Relaxed structures from a DFT study of interstitial Li at the In core of the perfect 60° dislocation in InP (F-43m)

They can include metastable forms and reference structures, such as a clean host or a free molecule. Learned potentials proposed many of the starting structures, and made any amorphous part.

The defect in the dipole's cell (In288LiP288, net moment 1 μB), relaxed in r2SCAN:
577
Lattice="19.6787 -20.5315 -0.9592 23.5939 20.5315 0.4259 0 0 16.707" pbc="T T T"
P 23.927 -3.855 -0.06
In 19.053 -2.976 -0.066
In 26.335 -2.991 -0.054
P 16.712 -3.882 0.041
P 21.709 -7.26 0.125
P 29.094 -7.185 0.139
In 24.114 -6.412 0.092
P 31.58 -3.556 0.085
P 21.516 -17.53 0.21
In 23.977 -16.655 0.204
P 24.139 -14.088 0.224
In 26.586 -13.255 0.229
P 26.645 -10.668 0.193
In 21.777 -9.818 0.201
In 29.08 -9.799 0.217
In 16.91 -6.419 0.209
In 31.518 -6.211 0.189
P 11.421 -0.63 0.238
In 16.81 -16.676 0.265
P 16.949 -14.126 0.337
In 19.344 -13.24 0.262
P 19.378 -10.686 0.262
In 14.626 -9.845 0.4
P 14.554 -7.317 0.411
In 34.204 -2.875 0.368
P 12.248 -10.705 0.538
In 12.064 -3.083 0.456
In 9.828 -6.615 0.644
P 42.138 -0.467 0.581
P 35.033 -0.385 0.634
In 37.521 0.444 0.55
P 7.412 -7.327 0.769
P 9.805 -4.127 0.802
P 38.007 2.955 0.77
In 5.362 -2.931 0.932
In 35.857 7.312 0.892
In 33.427 4.094 0.961
P 33.439 6.598 1.008
P 6.041 -0.445 1.141
In 1.323 0.47 1.108
P 31.041 3.332 1.143
In 31.015 10.689 1.113
In 8.575 0.387 1.165
In 31.402 0.831 1.249
P 9.214 2.901 1.194
In 28.651 7.369 1.207
P 28.614 9.893 1.224
In 11.796 3.607 1.279
P 11.774 6.255 1.256
P 26.309 6.419 1.316
In 14.188 7.208 1.322
P 14.208 9.827 1.257
P 21.489 9.804 1.343
In 16.644 10.668 1.326
In 23.887 10.686 1.313
P 23.955 13.244 1.345
P 16.729 13.258 1.321
In 26.348 14.154 1.301
P 16.855 2.953 1.446
In 26.454 3.87 1.363
P 19.115 6.386 1.385
In 21.521 7.242 1.376
In 19.187 14.052 1.351
P 19.451 16.614 1.375
P 26.549 16.703 1.392
In 21.899 17.54 1.423
P 14.921 -0.557 1.467
P 24.108 2.958 1.481
In 19.263 3.819 1.478
In 17.262 0.402 1.633
P 22.151 -0.466 1.728
P 29.276 -0.406 1.708
In 24.515 0.424 1.725
P 20.28 -3.853 2.043
In 22.661 -2.99 2.003
P 27.676 -3.802 2.069
In 15.502 -3.006 2.111
In 30.103 -2.848 2.089
P 25.374 -7.245 2.192
In 20.487 -6.403 2.208
In 27.794 -6.376 2.208
P 17.929 -17.571 2.348
In 20.356 -16.659 2.304
P 20.521 -14.102 2.346
In 22.94 -13.232 2.313
P 22.991 -10.667 2.29
P 30.281 -10.719 2.318
In 25.413 -9.818 2.273
P 18.109 -7.28 2.297
P 32.738 -7.148 2.302
In 15.795 -13.242 2.436
In 18.187 -9.826 2.355
In 35.212 -6.388 2.448
P 15.805 -10.703 2.475
In 13.364 -6.479 2.513
P 13.223 -3.959 2.523
P 35.421 -3.777 2.5
In 11.049 -9.907 2.644
In 38.065 -3.125 2.553
P 11.017 -7.4 2.715
Li 36.001 -1.206 2.705
P 38.532 -0.532 2.689
In 41.023 0.433 2.676
In 33.748 0.715 2.707
In 6.288 -6.439 2.877
In 8.778 -3.174 2.919
In 36.906 3.903 2.86
P 6.376 -3.905 3.002
P 34.518 3.137 3.012
P 37.003 6.433 2.961
In 32.246 7.382 3.117
P 2.449 -0.427 3.19
In 4.922 0.466 3.225
P 32.218 9.895 3.186
P 9.526 -0.732 3.284
P 5.48 2.996 3.25
In 7.992 3.799 3.278
In 29.892 4.075 3.257
P 8.106 6.385 3.282
P 29.851 6.588 3.29
In 10.571 7.19 3.331
In 27.443 10.735 3.324
In 13.008 10.751 3.329
In 13.559 0.256 3.43
P 13.138 2.84 3.389
P 15.451 6.368 3.426
In 25.115 7.274 3.408
P 17.863 9.807 3.419
P 25.069 9.827 3.397
In 20.287 10.65 3.433
P 20.372 13.218 3.449
P 27.481 13.271 3.379
In 22.789 14.103 3.443
P 27.629 3.023 3.478
In 15.554 3.779 3.502
P 22.735 6.391 3.469
In 17.875 7.228 3.464
P 23.022 16.662 3.515
In 25.443 17.589 3.494
P 20.516 2.965 3.586
In 22.898 3.836 3.556
P 18.538 -0.46 3.765
P 25.768 -0.457 3.841
In 20.91 0.421 3.782
In 28.094 0.519 3.754
P 23.935 -3.844 4.116
In 19.052 -2.976 4.111
In 26.344 -2.975 4.118
P 16.712 -3.883 4.218
P 21.714 -7.255 4.302
P 29.089 -7.19 4.313
In 24.119 -6.404 4.268
P 31.555 -3.569 4.253
P 21.514 -17.531 4.387
In 16.803 -16.676 4.445
In 23.976 -16.655 4.38
P 24.137 -14.088 4.401
In 26.585 -13.256 4.406
In 19.342 -13.24 4.439
P 19.379 -10.685 4.439
P 26.643 -10.67 4.369
In 21.778 -9.815 4.377
In 29.078 -9.803 4.393
In 16.909 -6.42 4.385
In 31.512 -6.224 4.366
P 11.421 -0.63 4.416
P 16.946 -14.125 4.514
In 14.624 -9.848 4.575
P 14.553 -7.319 4.587
In 12.065 -3.083 4.633
In 34.144 -2.905 4.601
P 12.246 -10.712 4.714
In 9.829 -6.615 4.822
P 42.136 -0.47 4.755
P 34.902 -0.369 4.76
In 37.445 0.473 4.803
P 7.413 -7.327 4.948
P 37.988 2.974 4.939
P 9.805 -4.127 4.979
In 5.363 -2.932 5.109
In 33.445 4.079 5.122
In 35.855 7.304 5.066
P 33.438 6.583 5.187
P 6.043 -0.446 5.317
In 8.576 0.386 5.341
In 1.322 0.47 5.278
P 31.08 3.238 5.318
In 31.017 10.689 5.292
P 9.214 2.901 5.371
P 11.774 6.255 5.432
In 28.651 7.375 5.388
P 14.208 9.827 5.433
P 28.614 9.896 5.405
In 11.796 3.607 5.455
P 26.308 6.427 5.5
In 14.188 7.208 5.497
P 21.489 9.804 5.523
In 16.644 10.667 5.499
In 23.887 10.684 5.492
P 23.956 13.243 5.525
P 16.73 13.258 5.5
In 26.349 14.152 5.482
P 14.921 -0.558 5.644
P 16.856 2.953 5.623
In 26.441 3.881 5.561
P 19.115 6.386 5.562
In 21.521 7.241 5.555
In 19.188 14.051 5.551
P 19.451 16.612 5.648
P 26.55 16.701 5.573
In 21.899 17.536 5.621
P 24.102 2.959 5.662
In 19.264 3.819 5.655
In 17.261 0.401 5.811
P 22.162 -0.463 5.903
P 29.313 -0.418 5.89
In 24.527 0.426 5.892
In 31.405 0.876 6.123
P 20.283 -3.85 6.22
P 27.679 -3.8 6.244
In 22.664 -2.988 6.179
In 15.502 -3.007 6.287
In 30.117 -2.885 6.293
In 25.414 -9.816 6.45
P 25.375 -7.242 6.368
In 20.489 -6.4 6.384
In 27.797 -6.376 6.385
P 17.929 -17.569 6.523
In 20.352 -16.657 6.479
P 20.521 -14.1 6.522
In 22.94 -13.23 6.489
P 22.992 -10.665 6.467
P 30.277 -10.723 6.494
In 18.189 -9.823 6.532
P 18.111 -7.277 6.474
P 32.728 -7.161 6.477
In 15.802 -13.235 6.616
In 35.198 -6.391 6.623
P 15.807 -10.698 6.653
In 13.364 -6.481 6.69
P 13.223 -3.961 6.699
P 35.386 -3.807 6.665
In 37.901 -2.995 6.736
In 11.05 -9.911 6.82
In 41.012 0.435 6.845
P 11.017 -7.403 6.891
P 38.553 -0.49 6.851
In 34.005 0.687 6.985
In 6.288 -6.44 7.055
In 8.777 -3.176 7.096
In 36.938 3.922 7.057
P 37.009 6.447 7.142
P 6.375 -3.906 7.18
P 34.549 3.162 7.189
In 32.256 7.376 7.297
P 2.45 -0.425 7.361
In 4.921 0.466 7.399
P 5.479 2.996 7.425
In 29.912 4.067 7.423
P 32.219 9.888 7.364
P 9.524 -0.733 7.461
In 7.991 3.798 7.454
P 8.105 6.384 7.458
P 29.861 6.574 7.46
In 10.57 7.187 7.508
In 13.004 10.744 7.507
In 27.444 10.73 7.509
In 13.556 0.255 7.606
P 13.136 2.839 7.565
P 15.449 6.368 7.602
P 22.735 6.391 7.649
In 17.872 7.228 7.639
In 25.113 7.278 7.591
P 17.861 9.807 7.593
P 25.068 9.829 7.577
In 20.286 10.647 7.614
P 20.375 13.211 7.638
P 27.482 13.267 7.56
In 22.788 14.102 7.621
P 27.644 3.015 7.653
In 15.552 3.779 7.678
In 22.896 3.836 7.738
P 23.028 16.66 7.703
In 25.445 17.592 7.674
P 20.515 2.965 7.764
P 18.542 -0.459 7.941
In 28.084 0.505 7.95
P 25.766 -0.469 8.016
In 20.916 0.421 7.957
P 23.936 -3.846 8.293
In 19.053 -2.976 8.288
In 26.347 -2.986 8.3
In 24.119 -6.405 8.445
P 16.712 -3.882 8.394
P 31.576 -3.568 8.441
P 26.643 -10.669 8.545
P 21.714 -7.255 8.478
P 29.091 -7.188 8.49
In 31.516 -6.224 8.544
P 21.516 -17.53 8.56
In 16.804 -16.679 8.624
In 23.976 -16.654 8.555
P 24.138 -14.088 8.576
In 26.585 -13.255 8.582
In 19.344 -13.239 8.617
P 19.38 -10.684 8.616
In 21.779 -9.815 8.554
In 29.078 -9.802 8.57
In 16.908 -6.42 8.562
P 11.42 -0.632 8.593
P 16.948 -14.126 8.692
In 14.622 -9.849 8.754
P 14.553 -7.32 8.765
In 12.064 -3.085 8.809
In 34.199 -2.894 8.753
P 12.244 -10.715 8.893
P 42.147 -0.469 8.917
In 9.828 -6.618 8.998
P 35.012 -0.419 9
In 37.476 0.438 8.955
P 7.412 -7.332 9.125
P 37.999 2.956 9.126
P 9.806 -4.13 9.156
In 35.853 7.301 9.249
In 5.364 -2.929 9.287
In 33.443 4.058 9.314
P 33.439 6.566 9.367
P 6.042 -0.444 9.493
In 8.575 0.386 9.518
In 1.325 0.47 9.45
P 9.214 2.9 9.547
P 31.085 3.191 9.491
In 31.016 10.683 9.469
In 11.796 3.606 9.632
P 11.773 6.254 9.609
In 28.662 7.347 9.57
P 14.207 9.824 9.609
P 28.619 9.874 9.582
In 26.455 3.874 9.742
P 19.112 6.386 9.738
P 26.312 6.419 9.675
In 14.187 7.207 9.674
In 21.517 7.241 9.732
P 21.487 9.803 9.702
In 16.644 10.667 9.676
In 23.884 10.687 9.67
P 23.955 13.245 9.704
P 16.726 13.253 9.671
In 19.173 14.086 9.716
In 26.346 14.158 9.656
P 14.919 -0.559 9.819
P 16.853 2.953 9.799
P 24.112 2.957 9.837
In 19.26 3.82 9.831
P 19.403 16.65 9.773
P 26.551 16.705 9.751
In 21.863 17.543 9.786
In 17.259 0.401 9.984
P 22.166 -0.463 10.079
P 29.324 -0.419 10.078
In 24.533 0.424 10.073
P 20.283 -3.85 10.396
P 27.681 -3.803 10.425
In 22.665 -2.989 10.357
In 31.434 0.843 10.384
P 25.375 -7.243 10.546
In 15.501 -3.008 10.464
In 30.12 -2.89 10.47
P 22.992 -10.665 10.644
In 25.414 -9.817 10.627
In 20.489 -6.4 10.561
In 27.797 -6.379 10.563
P 17.94 -17.569 10.699
In 20.359 -16.656 10.655
P 20.525 -14.099 10.698
In 22.942 -13.23 10.666
P 30.277 -10.724 10.671
In 18.189 -9.823 10.708
P 18.111 -7.277 10.651
P 32.729 -7.165 10.655
In 15.802 -13.236 10.792
P 15.807 -10.698 10.83
In 35.201 -6.398 10.796
P 35.397 -3.82 10.839
In 13.362 -6.482 10.867
P 13.222 -3.962 10.876
In 37.913 -3.001 10.909
In 11.048 -9.914 10.998
P 38.599 -0.499 11.014
In 41.041 0.433 11.014
P 11.016 -7.406 11.069
In 34.061 0.67 11.144
In 6.288 -6.439 11.229
In 36.939 3.918 11.23
In 8.78 -3.175 11.272
P 37.011 6.444 11.322
P 6.378 -3.905 11.355
P 34.551 3.154 11.381
P 2.451 -0.425 11.536
In 32.254 7.367 11.475
P 32.218 9.881 11.54
P 9.525 -0.732 11.638
In 4.921 0.467 11.575
P 5.479 2.997 11.601
In 7.991 3.798 11.63
In 29.94 4.016 11.629
P 8.104 6.383 11.635
P 29.87 6.535 11.642
P 13.136 2.839 11.743
In 10.569 7.186 11.685
P 25.068 9.826 11.75
In 13.003 10.742 11.683
In 27.44 10.737 11.67
P 27.482 13.273 11.73
In 13.557 0.256 11.783
P 27.65 3.003 11.835
P 15.45 6.368 11.78
P 22.733 6.388 11.821
In 17.873 7.229 11.817
In 25.111 7.274 11.765
P 17.86 9.807 11.771
In 20.281 10.659 11.787
P 20.365 13.227 11.801
In 22.781 14.11 11.795
In 25.433 17.594 11.846
P 20.513 2.965 11.937
In 15.552 3.779 11.855
In 22.895 3.834 11.91
P 23.012 16.667 11.866
P 18.536 -0.461 12.114
In 20.907 0.421 12.126
In 28.097 0.493 12.144
P 25.769 -0.468 12.196
P 23.935 -3.847 12.47
In 19.051 -2.977 12.464
In 26.345 -2.986 12.479
In 24.119 -6.407 12.623
P 16.711 -3.884 12.571
P 31.577 -3.573 12.618
P 21.52 -17.529 12.738
In 23.978 -16.654 12.732
P 26.644 -10.67 12.722
In 21.779 -9.815 12.731
In 29.078 -9.803 12.747
P 21.713 -7.256 12.655
P 29.09 -7.19 12.669
In 16.907 -6.421 12.739
In 31.516 -6.226 12.72
In 16.81 -16.678 12.797
P 24.139 -14.088 12.754
In 26.585 -13.256 12.759
In 19.346 -13.239 12.793
P 19.38 -10.684 12.792
P 11.421 -0.63 12.77
P 16.952 -14.126 12.868
In 14.62 -9.851 12.93
P 14.551 -7.322 12.941
In 34.2 -2.91 12.917
In 12.065 -3.083 12.986
P 12.243 -10.72 13.07
P 35.077 -0.454 13.147
P 42.159 -0.47 13.097
In 37.527 0.433 13.108
In 9.828 -6.615 13.174
P 7.412 -7.327 13.299
P 9.806 -4.128 13.333
P 38.007 2.956 13.301
In 35.848 7.294 13.427
In 5.363 -2.929 13.46
In 33.42 4.046 13.497
P 33.434 6.557 13.546
In 1.333 0.47 13.629
In 31.015 10.688 13.642
P 6.038 -0.443 13.671
In 8.573 0.386 13.695
P 9.213 2.9 13.724
P 31.089 3.125 13.714
In 28.647 7.373 13.717
P 28.613 9.894 13.744
In 11.795 3.606 13.809
P 11.772 6.254 13.786
P 26.309 6.415 13.846
P 14.207 9.824 13.787
In 23.885 10.687 13.843
P 16.726 13.251 13.849
In 26.347 14.155 13.831
In 26.453 3.866 13.919
P 19.113 6.387 13.916
In 14.187 7.207 13.852
In 21.519 7.241 13.906
P 21.488 9.803 13.87
In 16.644 10.665 13.853
P 23.955 13.246 13.874
In 19.173 14.083 13.89
P 26.55 16.704 13.92
P 14.921 -0.558 13.997
P 16.855 2.953 13.975
P 24.105 2.958 14.01
In 19.262 3.82 14.007
P 19.408 16.647 13.951
In 21.866 17.545 13.96
P 22.145 -0.469 14.248
In 17.262 0.401 14.162
In 24.506 0.423 14.235
P 29.327 -0.422 14.265
In 22.662 -2.992 14.533
P 20.28 -3.853 14.573
P 27.677 -3.807 14.603
In 15.503 -3.006 14.641
In 30.115 -2.881 14.639
P 25.374 -7.246 14.723
In 20.487 -6.402 14.737
In 27.795 -6.38 14.741
In 20.361 -16.656 14.832
In 22.942 -13.231 14.843
P 22.992 -10.666 14.821
P 30.277 -10.723 14.849
In 25.413 -9.819 14.804
P 18.109 -7.278 14.827
P 32.728 -7.162 14.834
In 31.412 0.821 14.826
P 17.941 -17.568 14.876
P 20.525 -14.099 14.876
In 18.189 -9.823 14.884
In 15.804 -13.235 14.966
P 15.808 -10.698 15.006
In 13.364 -6.479 15.043
In 35.2 -6.399 14.973
P 35.398 -3.82 15.016
P 13.223 -3.959 15.053
In 37.907 -2.998 15.074
In 11.05 -9.907 15.173
P 11.018 -7.4 15.245
P 38.611 -0.505 15.19
In 41.049 0.435 15.189
In 34.128 0.677 15.231
In 6.287 -6.439 15.406
In 8.777 -3.174 15.449
In 36.942 3.918 15.402
P 6.375 -3.904 15.531
P 37.013 6.444 15.498
P 34.554 3.161 15.561
In 32.244 7.382 15.642
P 2.446 -0.423 15.721
In 29.905 4.104 15.746
P 32.218 9.895 15.714
P 9.524 -0.732 15.814
In 4.919 0.467 15.756
P 5.479 2.996 15.78
In 7.991 3.798 15.808
P 8.104 6.384 15.812
P 29.842 6.608 15.798
P 13.137 2.84 15.919
In 10.569 7.187 15.862
In 25.116 7.276 15.937
P 17.861 9.808 15.949
P 25.068 9.827 15.925
In 13.003 10.744 15.86
In 27.443 10.731 15.85
P 27.481 13.269 15.907
In 13.558 0.256 15.96
P 27.655 2.991 16
In 15.553 3.78 16.032
P 15.45 6.368 15.957
P 22.736 6.39 15.998
In 17.873 7.229 15.995
In 20.286 10.648 15.959
P 20.374 13.214 15.966
In 22.788 14.105 15.97
P 23.027 16.663 16.033
In 25.445 17.593 16.019
P 20.514 2.964 16.115
In 22.896 3.834 16.087
P 18.54 -0.459 16.294
In 20.913 0.421 16.308
In 28.024 0.451 16.29
P 25.701 -0.486 16.361
